Computed values

According to PBEsol, Ni₃PdGe₂Si₂ (Pm) ((100) in-plane biaxial strain of +2.4%, no out-of-plane cell relaxation) has a DOS near EF (about ±0.2 eV) of 0.312 states/eV per atom and a mean in-plane normal stress in the tension-positive convention of 7.572 GPa.
According to PBEsol, CoRh (R3̄m) has a mean atomic volume of 12.2 Å3/atom.
According to MACE-MPA-0 (machine-learned potential), In₈NiAu (C222) (remark: without LO-TO splitting) has a highest optical phonon frequency at Γ of 152 1/cm.
At the PBEsol level, ordered In₀.₅Ga₀.₅N (P3m1) (+1.5% (112̄0) biaxial strain) shows a mean atomic volume of 13.6 Å3/atom.
According to LDA, tungsten(IV) sulfide (P6₃/mmc) (uniaxially strained by +1.5% along [11̄00]) has a lowest optical phonon frequency at Γ (imaginary shown as negative) of 30.73 1/cm.
According to PBEsol, platinum monogermanide (F4̄3m) (constrained to the SnGe lattice) has a DOS near EF (about ±0.2 eV) of 0.605 states/eV per atom and an avg. Fermi velocity vF of 6.441 10⁵ m/s.
According to PET-MAD-S 1.6 (machine-learned potential), a 2D sheet of SnHf₂S₃Se₃ (strained -1.5% along both in-plane axes) has a strain energy per atom of 4.565 meV atom⁻¹ and an avg. in-plane σ2D (tension > 0) of -1.253 N/m.
At the PBEsol level, ordered Sn₀.₂₅Ge₀.₁₂₅Si₀.₆₂₅ (Cmm2) (remark: doubtful: the gap is so narrow that the bands may be crossed or inverted) shows a computed direct band gap of 0.145 eV.
At the TPSS level, Co₆TiTa (P6̄m2) shows a computed energy gap of 0.00 eV.
At the r²SCAN level, PtTe (P4₂/mmc) shows a lowest optical phonon frequency at Γ (imaginary shown as negative) of 80.60 1/cm.
At the MACE-MPA-0+D3(BJ) (machine-learned potential) level, ZnCs₂S₂O₆ (R3̄m) shows a mean atomic volume of 17.2 Å3/atom.
According to PBE, indium monophosphide (uniaxially strained by -0.5% along [110]) has a computed direct band gap of 0.643 eV. Experimentally, unstrained InP (F-43m) has a band gap of 1.41 eV.
At the EAM (force field) level, Pb₂Co₃ (R3̄m) (remark: doubtful: it relaxed to a cell whose proportions differ from the given one's by over 8%; without LO-TO splitting) shows a highest optical phonon frequency at Γ of 242 1/cm.
At the SevenNet-l3i5 (machine-learned potential) level, SnNbO₄ (R3̄m) shows a lowest optical phonon frequency at Γ (imaginary shown as negative) of 50.54 1/cm.
According to PBEsol, SnZrPb₂O₆ (P4/mmm) has an electron effective mass m* of 0.29 m₀.
According to PBE, Li4NH (I41/a) (-1% biaxial strain in the (100) plane) has an electron effective mass m* of 0.50 m₀.